Calculated properties

| compound | symmetry | functional | absolute value of eQV_zz/h at the zinc nucleus [MHz] | highest Zn NQR frequency [MHz] |
|---|---|---|---|---|
| tetragonal PtCuZn2 | P4/mmm, #123 | DFT-r2SCAN | 11.9 | 3.51 |